Simulation summary

(110)-oriented SrTiO₃/SrZrO₃ perovskite superlattice, 3:1 cation layers per repeat, no external stress
functional: r2SCAN+rVV10
remark: not checked against measurements
total energy minus the combined energy of 0.75 SrTiO₃ and 0.25 SrZrO₃, each in the perovskite structure: 80.4 meV per formula unit